Simulation summary

rhombohedral KSiB$_3$ (R-3m, rhombohedral), wavelength: 378, thickness: 2000, diameter: 50, bias: 3, gap: HSE06, bands: semilocal
functional: AMSET (on r2SCAN's bands)
mobility of electrons in the photodiode: 245.1 cm²/(V s)
mobility of holes in the photodiode: 149.5 cm²/(V s)

hexagonal barium metagermanate (P6$_3$cm, hexagonal)
functional: HSE06 hybrid DFT
calculated band gap: 5.62 eV

rhombohedral Ni$_2$MgBaO$_6$ (R-3, rhombohedral)
functional: r2SCAN meta-GGA
density: 4.68 g/cm³
energy above competing phases: 21 meV/atom
cohesive energy: 4.85 eV/atom

(331)-oriented cubic SbTe surface (Fm-3m, cubic)
functional: r2SCAN+rVV10
surface energy: 0.17 J/m²

Bi2MoO6 (Pca21)
functional: r2SCAN+U
formation energy: -1.72 eV per atom

TlCu3In6SiTe13 (P1)
functional: r2SCAN+rVV10
bulk modulus: 28 GPa

Pd3USe4 (Pm-3n, no. 223)
functional: r2SCAN, Reuss's bound at 300 K
Reuss bulk modulus at 300 K by r2SCAN: 91.3 GPa

tetragonal Co$_4$Mn$_2$HfSc (P4/mmm, tetragonal)
functional: r2SCAN meta-GGA
net magnetic moment: 1.20 μB per atom

CsReO4 (P21/c)
functional: PBE0
calculated band gap: 7.08 eV

trigonal PtMn$_2$O$_6$ (P-31m, trigonal), gap: own, wavelength: 589, thickness: 500
functional: r2SCAN+U with independent particles and r2SCAN+U's gap
spread of the onset of absorption between polarisations: 0.06 eV
absorption coefficient at 589 nm: 15.68 per μm
limiting solar efficiency of a film 500 nm thick: 26.4 %
electronic permittivity by independent particles: 10.26

NaAlSn2Sb4 (I-4)
functional: r2SCAN meta-GGA
net magnetic moment: 0.00 μB per atom

HfZr (P-6m2)
functional: r2SCAN meta-GGA
net magnetic moment: 0.00 μB per atom